{"compound": "the reaction SiHI* → SiI* + H* on Mo(321)", "method": "harmonic transition-state theory on rev-vdW-DF2", "remark": "this method missed its lab check on barriers", "200 °C forward rate constant, log10(k/s⁻¹)": 13.0, "300 °C forward rate constant, log10(k/s⁻¹)": 13.1, "400 °C forward rate constant, log10(k/s⁻¹)": 13.1, "log10(k_rev/s⁻¹) at 300 °C, per site at unit coverages": 9.2}
{"compound": "bond-breaking step that turns adsorbed HCN into adsorbed CH plus nitrogen adatom on Co/Si-terminated CoSi(100)", "method": "harmonic transition-state theory on optB88-vdW//rev-vdW-DF2", "remark": "the same calculation in rev-vdW-DF2 missed its lab check on barriers", "200 °C forward rate constant, log10(k/s⁻¹)": -1.3, "300 °C forward rate constant, log10(k/s⁻¹)": 1.1, "400 °C forward rate constant, log10(k/s⁻¹)": 2.8, "log10(k_rev/s⁻¹) at 300 °C, per site at unit coverages": 2.0, "common logarithm of the reaction probability per molecule striking the surface from the gas at 300 °C": -5.2}
{"compound": "CO(ads) → C(ads) + O(ads) on CoSi2(110) with Co/Si termination", "method": "harmonic transition-state theory on rev-vdW-DF2", "remark": "this method missed its lab check on barriers; a much lower path may exist", "200 °C forward rate constant, log10(k/s⁻¹)": -9.5, "300 °C forward rate constant, log10(k/s⁻¹)": -5.8, "400 °C forward rate constant, log10(k/s⁻¹)": -3.2, "log10(k_rev/s⁻¹) at 300 °C, per site at unit coverages": -5.7, "common logarithm of the reaction probability per molecule striking the surface from the gas at 300 °C": -7.0}
{"compound": "the reaction Ti(CH3)Cl3* + AlH3* → Ti(CH3)Cl2* + AlH3Cl* on Al-terminated γ-TiAl(110)", "method": "harmonic transition-state theory on RPBE//rev-vdW-DF2", "log10(kf/s⁻¹) at 200 °C, per site at unit coverages": 2.2, "log10(kf/s⁻¹) at 300 °C, per site at unit coverages": 4.2, "log10(kf/s⁻¹) at 400 °C, per site at unit coverages": 5.6}